Task: estimate the PET-OMAD-S (machine-learned potential) result for MgVSbO6 in Cm (remark: doubtful: the cell and its end members may not have kept one structure).
Answer: energy relative to the composition-weighted average of MgV2O6 and MgSb2O6 in their C2/m forms 31.67 meV/atom